Formula, Symmetry, Functional, ρ [g/cm^3], Energy above the convex hull of competing phases [meV per atom]
CrNpO6, P42/m, r2SCAN+U, 4.59, -17